{"compound": "Lu-Ru-Pd compound Lu3Ru2Pd", "space_group": "P4/mmm", "system": "Ru-99 Moessbauer spectrometry", "method": "r²SCAN", "isomer shift against Ru metal (Ru) [mm/s]": -0.21, "quadrupole coupling (Ru) [mm/s]": 0.17, "field gradient Vzz (Ru) [×10²¹ V/m²]": 2.22, "field gradient's asymmetry (Ru)": 0.00}
{"compound": "SrRuIrSi2", "space_group": "I-4m2", "system": "99Ru Mössbauer spectrum", "method": "r²SCAN", "isomer shift against Ru metal (Ru) [mm/s]": -0.38, "quadrupole coupling (Ru) [mm/s]": 0.25, "field gradient Vzz (Ru) [×10²¹ V/m²]": 3.24, "field gradient's asymmetry (Ru)": 0.00}
{"compound": "strontium ruthenium carbide Sr3RuC4", "space_group": "C2/m", "system": "Ru-99 Moessbauer spectrometry", "method": "r²SCAN", "isomer shift against Ru metal (Ru) [mm/s]": -0.11, "quadrupole coupling (Ru) [mm/s]": -2.21, "field gradient Vzz (Ru) [×10²¹ V/m²]": -28.6, "field gradient's asymmetry (Ru)": 0.19}
{"compound": "magnesium ruthenium fluoride MgRuF6", "space_group": "P-31c", "system": "Ru-99 Moessbauer spectrometry", "method": "r²SCAN", "isomer shift against Ru metal (Ru) [mm/s]": -0.34, "quadrupole coupling (Ru) [mm/s]": 1.95, "field gradient Vzz (Ru) [×10²¹ V/m²]": 25.1, "field gradient's asymmetry (Ru)": 0.05}